First-principles data

formula	case	method	remark	result
gas-phase reaction GeMe3(NiPr2) → GeHMe3 + iPrN=CMe2	-	PBE0-D3(BJ)	not checked against measurements	one-step enthalpy of the transition state relative to the reactants at 298 K 283.9 kJ/mol; one-step entropy change on activation at 298 K and 1 bar -2 J/(mol K)
amorphous Al2O3 with 7.2 OH per nm²	tetrakis(dimethylamido)hafnium adsorbed on a full inhibitor layer of acetylacetone (enol) (bound by Hacac + OH* → C5H7O2* + H2O; 3.6 per nm²), 1.11 nm² cell	r2SCAN+rVV10	not checked against measurements; includes a rearrangement of the surface; one patch of a glass that a learned potential made; the slab has a lower form	ΔE_ads for the molecularly adsorbed state (negative = stable) -0.73 eV